Computed values

r2SCAN gives the O atom (of those within 4 Å) whose 1s level changes most at an O vacancy holding one H (charge +1) in amorphous In-Zn oxide (In:Zn = 1:2) (remark: such values missed their lab check; a learned potential made the glass; some sites include a lasting rearrangement of the glass) a size of the quadrupole coupling C_Q of ¹⁷O (mean over 6 sites) of 4.08 MHz, a size of the quadrupole coupling C_Q of ¹⁷O (lowest of 6 sites) of 2.01 MHz, a size of the quadrupole coupling C_Q of ¹⁷O (highest of 6 sites) of 5.63 MHz and a scatter (1σ) of the size of the quadrupole coupling C_Q of ¹⁷O (over 6 sites) of 1.65 MHz. r2SCAN ΔSCF on r2SCAN+rVV10 geometries gives an O atom (in CH3O3S; bonded to S, and to Al of the surface; accepting an H bond from O) of the adsorbed product of the step OH* + MeSO3H → O3SMe* + H2O on hydroxylated α-Al2O3(0001), with 15.3 bridging OH per nm² (coverage 0.73 per nm²) (remark: its lab check passed, but had no case like this; the product may have lower forms) a core-level O 1s binding energy (from the vacuum level of the adsorbate-free surface, calibrated to one measured line) of 536.56 eV, a core-level O 1s binding-energy shift (relative to the substrate's own line) of 2.32 eV, an initial-state part of the O 1s shift (relative to the substrate's own line) of 2.00 eV and a final-state (screening) part of the O 1s shift (relative to the substrate's own line) of 0.32 eV. r2SCAN+rVV10 predicts that tetrakis(tert-butoxo)hafnium adsorbed on a full inhibitor layer of aniline (bound by aniline + OH* → C6H6N* + H2O; 4.2 per nm²) on amorphous HfO2 with 6.7 OH per nm² (1.19 nm² cell) (remark: not checked against measurements; crowded by its periodic images; one patch of a glass that a learned potential made) has a molecular adsorption energy (negative if bound) of -1.03 eV. r2SCAN gives Ti solutes at the symmetric Σ11 (113)[1-10] tilt boundary in fcc Al (substituting for Al, 2.52 solute atoms per nm²) a shortest Ti-Al distance of 2.78 Å and an expansion normal to the boundary, relative to the clean one of 0.01 Å. RPBE ΔSCF on r2SCAN+rVV10 geometries gives a surface Ir atom (bonded to 9 Ir, and to O of the adsorbate; 1.2 Å below the adsorbate-free surface's top heavy atom; one of 2 alike) beside intact adsorbed hexafluoroacetylacetone (enol) on Ir(111)-(2×2)-O (θ = 1/4, fcc sites) (coverage 0.98 per nm²) (remark: its lab check passed, but had no case like this; a bond of the surface opens) a core-level Ir 4f7/2 binding energy (from the Fermi level, calibrated to one measured line) of 60.51 eV and a core-level Ir 4f7/2 binding-energy shift (relative to the substrate's own line) of -0.30 eV. DD-PBE0 gives F on O's site in amorphous InGaZnO4 (cooled at 270 K/ps) (at an O site originally bonded to Ga at 1.84 Å, Zn at 2.05 Å, In at 2.14 Å, Zn at 2.18 Å) (remark: a learned potential made the glass; not checked against measurements; one site in one model) a reaction energy of filling the O vacancy (negative if favourable) (from ½F2, charge 0 when empty and +1 when filled, Fermi level at the conduction band minimum) of -4.02 eV and a reaction energy of filling the O vacancy (negative if favourable) (from ½F2, charge +2 when empty and +1 when filled, Fermi level at the conduction band minimum) of -5.99 eV. LAK on r2SCAN geometries predicts that a Ga atom (neighbours O at 1.81, 1.83 and 1.88 Å; nearest metal Zn at 2.88 Å; 1.75 Å from the defect) with the most spin in its sphere at an O vacancy holding one H (charge 0; as H on metal; the missing O was bonded to 1 In, 1 Ga and 1 Zn; nearest metals Ga at 1.7 Å, In at 1.8 Å, Zn at 2.1 Å, Ga at 3.5 Å and Zn at 3.6 Å) in amorphous In-Ga-Zn oxide (In:Ga:Zn = 1:4:1) (remark: a learned potential made the glass; it may ionize in a larger cell; this form is never the stable one in HSE06) has a net s spin on the atom (in its PAW sphere) of 0.063 electrons, a net p spin on the atom (in its PAW sphere) of 0.078 electrons and a net d spin on the atom (in its PAW sphere) of 0.009 electrons. PBE0-D3(BJ)/SMD//B3LYP-D4 with no outer waters gives the aqueous equilibrium [In(H2O)6]³⁺ + C3H2O4²⁻ ⇌ [In(C3H2O4)(H2O)4]⁺ + 2 H2O (ligand, in any protonation state: malonate) (remark: the same calculation in ωB97M-V/SMD missed its lab check; the method's mean absolute error on like measurements is 8.8 log units) a log10 of the binding constant at 25 °C of 21.0.